DFT results

Calculations on Hf3Ti2NbN6 in Amm2 (+4.5% uniaxial strain along [100], other dimensions held) with PBEsol yield a near-Fermi-level density of states (DOS, window half-width ≈ 0.4 eV) of 0.398 states/eV per atom, an E_strain of 36.19 meV/atom and a stress along the uniaxial loading direction (positive for tension) of 22.67 GPa.